First-principles data

crystal, space group, case, method, remark, result
Cs2Au2SnS4(011) surface, Fddd, "outermost layer Cs, subsurface S, from the bulk band edges", r2SCAN+rVV10, -, conduction band minimum below the vacuum level 2.14 eV
h-boron nitride, P6_3/mmc, B–vacancy complex (B_N–Vac_N), HSE06, -, (+/0) CTL above the VBM 2.15 eV; (+/0) CTL below the CBM 3.40 eV
V2Se3(20-1) surface, C2/m, "outermost layer Se, subsurface Se and Se", r2SCAN+rVV10, -, cleavage energy E_cl 22.4 meV Å⁻²; mean in-plane tensile surface stress 0.0 N/m
C-type yttrium oxide, -, Zr–vacancy complex (Zr_Y–Vac_Y), PBE0, at or just beyond a band edge in HSE06, (2−/3−) CTL above the VBM 6.20 eV; (2−/3−) CTL below the CBM 0.18 eV
CuInZrSe3, Cmcm, "substitutional Al on the Zr site, at the chemical potential limit most favorable to the defect", r2SCAN with HSE06 band edges, -, ΔH_f (E_F = E_VBM + E_g/2) 0.86 eV
La2Mn2O3Se2(001) surface, I4/mmm, "outermost layer half a plane of Se, subsurface La, from the bulk band edges", r2SCAN, -, E_vac − E_VBM 5.22 eV
Cd2Si2AsP3, C2, substitutional Cr on the Cd site, r2SCAN with HSE06 band edges, -, (+/0) CTL above the VBM 0.34 eV; (+/0) CTL below the CBM 1.56 eV; (0/−) CTL above the VBM 1.47 eV; (0/−) CTL below the CBM 0.44 eV
YAG (YAG), -, substitutional Mg on the Y site, DD-RSH-CAM, -, 0–0 transition energy for electron capture starting from charge state 0 5.65 eV; E_rel (e⁻ capture at q = 0) 1.57 eV; average phonon energy ⟨ħω⟩ for electron trapping at a defect of charge 0 68 meV; lower limit on the Huang–Rhys factor for electron capture by a center of charge 0 23.2; classical activation energy for non-radiative electron capture by a centre of charge 0 2.64 eV; emission maximum assuming radiative electron capture by a center of charge 0 4.07 eV
Mg3Ir3Si8(100) surface, F-43m, "outermost layer 4 Si, subsurface MgIr2 and, on the other side, outermost layer 2 Mg, subsurface 2 Si", r2SCAN, -, γ_avg 1.48 J/m^2; mean tensile surface stress τ (in-plane average) -0.5 N/m
Ni0.375Mg0.625MoO4, P2/c, random solid solution, r2SCAN+U, -, cell volume per atom 10.8 Å^3/atom
K3Ho(PO4)2(001) surface, P2_1/m, "outermost layer O, subsurface K", r2SCAN, -, γ_surf 0.68 J/m^2
CsNa8B21O36, I-4, "substitutional Si on the B site, at (x, y, z) = (0.12, 0.77, 0.17), Wyckoff 8g", r2SCAN with HSE06 band edges, -, "zero-phonon transition energy for hole capture by the q = -1 defect 5.33 eV; Franck–Condon shift for hole capture at charge -1 2.12 eV; average phonon energy for hole capture in charge state -1 106 meV; classical hole capture barrier from the configuration coordinate diagram (initial charge -1) 1.21 eV; PL band maximum ħω_max for radiative capture of a VBM hole in charge state -1 3.21 eV; spectral width of the emission at room temperature (h⁺ capture, initial q = -1) 1.13 eV"
MgZnTe2, I-42d, "Zn-on-Mg antisite defect, at the chemical potential limit most favorable to the defect", r2SCAN+rVV10 with HSE06 band edges, -, ΔH_f (E_F = E_VBM + E_g/2) 0.03 eV
alpha-quartz SiO2, P3221, vacancy of O next to interstitial H, PBE0, -, (+/−) CTL above the VBM 5.58 eV
BiMgVO5(10-2) surface, P2_1/c, "outermost layer half a plane of O, subsurface half a plane of O and Mg", r2SCAN, -, perpendicular relaxation of the outermost oxygen atoms away from the slab's central plane -0.17 angstrom
B0.938Fe0.062As, F-43m, random solid solution, r2SCAN, -, ΔE_mix 50.9 meV per atom; regular-solution interaction parameter 1.738 eV per shared site; net spin magnetic moment per atom 0.00 μB per atom; crystallographic density D_x 5.25 g/cm^3; relative excess volume V^E/V_Vegard -0.5 %
zinc-blende GaAs, F-43m, Ga on As's site next to O on As's site, r2SCAN, at or just beyond a band edge in HSE06, (2+/+) CTL above the VBM -0.23 eV
GeSe1.25S0.75, I-42d, random solid solution, HSE06, -, calculated band gap 2.66 eV
C8H11NO7, P-1, "(10-1) surface, ending in H over H2O, from the bulk band edges", HSE06, -, conduction band minimum below the vacuum level 3.06 eV
2H-molybdenum diselenide, -, "Se vacancy defect, at the chemical potential limit most favorable to the defect", r2SCAN+rVV10 with HSE06 band edges, "The perfect crystal gains by a distortion that a defect or a carrier set off in another calculation, so it is probably unstable at 0 K, and these numbers are for the undistorted form", ΔH_f (E_F = E_VBM + E_g/2) 1.91 eV
2H delafossite copper gallium oxide, -, "neutral O vacancy defect, under oxygen-rich conditions", r2SCAN, -, formation energy of the unrelaxed defect 5.33 eV; total magnetic moment change ΔM 0.0 Bohr magnetons
Y3Rh3Ga8(001) surface, Immm, "outermost layer YGa2, subsurface 2 Ga", r2SCAN, -, work function 3.99 eV
rocksalt magnesium selenide, -, Se vacancy defect, r2SCAN with HSE06 band edges, further charges may be stable, (2+/+) CTL above the VBM 1.88 eV; (2+/+) CTL below the CBM 0.78 eV; (+/0) CTL above the VBM 2.20 eV; (+/0) CTL below the CBM 0.46 eV
Ag2Al2Se3S(001) surface, C2, "outermost layer Ag, subsurface Se, from the bulk band edges", HSE06, -, conduction band minimum below the vacuum level 3.75 eV
HfTi2Pt4Sb4, I-42m, "(001) surface, ending in half a plane of Pt over Sb, from the bulk band edges", HSE06, -, conduction band minimum below the vacuum level 3.28 eV
FeAs4, C222_1, "substitutional Si on the As site, Wyckoff 8c, x = 0.22, y = 0.48, z = 0.7, in the chemical potential limit that most favors the defect", r2SCAN with HSE06 band edges, -, formation energy at the VBM for charge state 0 1.08 eV; formation energy at the VBM for charge state -1 1.10 eV
B19 TiAu martensite(001) surface, -, "outermost layer Au, subsurface Ti", r2SCAN, -, mean in-plane tensile surface stress 0.0 N/m
SrCo2Ge2, I4/mmm, isolated Ga solute atom, r2SCAN, it replaces Ge; with a chemical potential of -0.37 eV for the replaced atom, heat of solution with respect to the pure elemental solute 0.11 eV
CdIn2GeAs4, I-42m, "substitutional Al on the Ge site, at the chemical potential limit most favorable to the defect", r2SCAN+rVV10 with HSE06 band edges, -, formation energy at the VBM for charge state +1 1.21 eV; formation energy at the VBM for charge state 0 0.57 eV; formation energy at the VBM for charge state -1 0.59 eV
Ba2TeSe5(110) surface, Cm, "outermost layer BaSe2, subsurface Te, from the bulk band edges", HSE06, -, conduction band minimum below the vacuum level 3.61 eV
Al2TeS2(100) surface, I4_1md, "outermost layer Al, subsurface S and Al2Te2S2", r2SCAN+rVV10, -, perpendicular relaxation of the outermost aluminum atoms away from the slab's central plane -1.12 angstrom
paralstonite barium calcium carbonate, -, "substitutional Cl on the O site, at (0.18, 0.65, 0.18), Wyckoff 6g, synthesis conditions most conducive to this defect", r2SCAN with HSE06 band edges, -, formation energy at the VBM for charge state +1 0.06 eV; formation energy at the VBM for charge state 0 3.34 eV; formation energy at the VBM for charge state -1 6.25 eV